HSE predicts that the N-Al pair (N_O–Al_Si) in O4SiZr (I41/amd) (charge +3, spin 1/2, about C1 symmetry, nucleus: Si with 4 O at 1.62 to 1.64 Å, 3.04 Å from the atom with the most spin) has an atomic spin population (Voronoi partitioning) of 0.001 electrons. HSE predicts that Co at a substitutional site in diamond (C) (net spin 2 μB at charge -1 and 3 μB at charge -2) has an offset ΔQ of the potential energy curve minima for charge states -1 and -2 of 0.80 amu^½ Å and a maximum ionic displacement between the -1 and -2 charge states of 0.10 Å. TASK predicts that interstitial Zn near the interface of amorphous HfO2 on amorphous InGaZn4O7 (1.0 Å into the amorphous InGaZn4O7 from interface 2, bonded to 4 O at charge +2) (remark: one site in one model; shallow levels aren't counted; includes a wider rearrangement of the stack; the defect moves or rebonds away from this site) has a stable charge state across the a-InGaZn4O7 band gap of 2 e. PBEsol on r²SCAN+rVV10 geometries gives an orthorhombic (Pca2_1) Hf0.5Zr0.5O2(001) ferroelectric capacitor with Ta-terminated TaN(111) electrodes at zero bias (8 cation planes thick, ordered alloy, rock-salt TaN strained to fit the film, abrupt single-domain model, polarization counted from cubic fluorite, with 1/2 O added and 1/2 H added for each outermost cation at its top interface, polarized toward the top interface) (remark: not checked against measurements; an electrode reconstructed; an electrode reconstructed in the reference capacitor; includes any change in the interface's reconstruction) a reaction energy for hydroxylating the stoichiometric interface from O2 and H2 at 0 K, uncorrected of -5.02 eV per OH added.